## LaCo4B4 (P42/n)
DFT-r2SCAN results
highest magnetic moment on any atom: 0.81 μ_B
magnetisation μ_0M: 0.36 T
magnitude of the spin polarisation P at the Fermi energy: 90 %
FM stabilisation energy against the most favourable competing order: 20 meV per magnetic atom

## LiCoN (Pmma)
r²SCAN+rVV10 results
highest magnetic moment on any atom: 1.61 μ_B
magnetisation μ_0M: 0.00 T
magnitude of the spin polarisation P at the Fermi energy: 0.0 %
FM stabilisation energy against the most favourable competing order: -226 meV per magnetic atom

## NaCl-type americium(II) oxide
DFT-r2SCAN results
remark: the magnetic order is undecided
highest magnetic moment on any atom: 6.02 μ_B
magnetisation μ_0M: 0.00 T
magnitude of the spin polarisation P at the Fermi energy: 0.0 %
FM stabilisation energy against the most favourable competing order: -3 meV per magnetic atom

## Sr2NiCoO6 (P-3m1)
r²SCAN+U results
highest magnetic moment on any atom: 0.99 μ_B
magnetisation μ_0M: 0.00 T
FM stabilisation energy against the most favourable competing order: -1 meV per magnetic atom

## V2CrB6 (P6/mmm)
DFT-PBEsol results
remark: the magnetic order is undecided
highest magnetic moment on any atom: 0.88 μ_B
magnetisation μ_0M: 0.00 T
magnitude of the spin polarisation P at the Fermi energy: 0.0 %
FM stabilisation energy against the most favourable competing order: -2 meV per magnetic atom

## CeNi2Si2 (I4/mmm)
DFT-r2SCAN results
highest magnetic moment on any atom: 0.51 μ_B
magnetisation μ_0M: 0.08 T
magnitude of the spin polarisation P at the Fermi energy: 7 %
FM stabilisation energy against the most favourable competing order: 4 meV per magnetic atom

## chromium heminitride (P-31m)
DFT-r2SCAN results
highest magnetic moment on any atom: 2.17 μ_B
magnetisation μ_0M: 0.00 T
magnitude of the spin polarisation P at the Fermi energy: 0.0 %
FM stabilisation energy against the most favourable competing order: -143 meV per magnetic atom

## Ba3Al3Si (Imm2)
DFT-r2SCAN results
highest magnetic moment on any atom: 0.09 μ_B
magnetisation μ_0M: 0.04 T
magnitude of the spin polarisation P at the Fermi energy: 9 %
FM stabilisation energy against the most favourable competing order: 9 meV per magnetic atom

## Ti2Sb (I4/mmm)
DFT-r2SCAN results
highest magnetic moment on any atom: 0.66 μ_B
magnetisation μ_0M: 0.00 T
magnitude of the spin polarisation P at the Fermi energy: 0.0 %
FM stabilisation energy against the most favourable competing order: -7 meV per magnetic atom

## 2H-tantalum(IV) telluride (P63/mmc)
r²SCAN+rVV10 results
remark: the magnetic order is undecided
highest magnetic moment on any atom: 0.43 μ_B
magnetisation μ_0M: 0.10 T
magnitude of the spin polarisation P at the Fermi energy: 15 %
FM stabilisation energy against the most favourable competing order: 1.2 meV per magnetic atom

## UCoSb2 (I4/mmm)
DFT-r2SCAN results
highest magnetic moment on any atom: 2.41 μ_B
magnetisation μ_0M: 0.00 T
magnitude of the spin polarisation P at the Fermi energy: 0.0 %
FM stabilisation energy against the most favourable competing order: -79 meV per magnetic atom

## Sc2Co3Si5 (C2/c)
DFT-r2SCAN results
remark: the magnetic order is undecided
highest magnetic moment on any atom: 0.49 μ_B
magnetisation μ_0M: 0.00 T
magnitude of the spin polarisation P at the Fermi energy: 0.0 %
FM stabilisation energy against the most favourable competing order: -3 meV per magnetic atom

## NdEuNi3As4 (P4mm)
DFT-r2SCAN results
remark: 4f moments left out
highest magnetic moment on any atom: 6.67 μ_B
magnetisation μ_0M: 0.00 T
magnitude of the spin polarisation P at the Fermi energy: 0.0 %
FM stabilisation energy against the most favourable competing order: -10 meV per magnetic atom

## Gd2Ni2Pb (Cmmm)
DFT-r2SCAN results
highest magnetic moment on any atom: 7.09 μ_B
magnetisation μ_0M: 0.00 T
magnitude of the spin polarisation P at the Fermi energy: 0.0 %
FM stabilisation energy against the most favourable competing order: -5 meV per magnetic atom

## NbFeAs (Pnma)
r²SCAN+rVV10 results
highest magnetic moment on any atom: 1.98 μ_B
magnetisation μ_0M: 0.00 T
magnitude of the spin polarisation P at the Fermi energy: 0.0 %
FM stabilisation energy against the most favourable competing order: -65 meV per magnetic atom

## Ni2Rh2Pt (I4/mmm)
DFT-r2SCAN results
highest magnetic moment on any atom: 0.94 μ_B
magnetisation μ_0M: 0.00 T
magnitude of the spin polarisation P at the Fermi energy: 0.0 %
FM stabilisation energy against the most favourable competing order: -5 meV per magnetic atom